Computed values

When Cu in an interstitial position in Hg2Cd2ZnSe5 (space group I-4m2) is calculated with a hydrogen-like model (on r2SCAN+rVV10's band mass) (remark: a hydrogen-like estimate), the donor CTL below the CB minimum is 0.00 eV and the deepest defect level measured from the nearest band edge is 0.00 eV.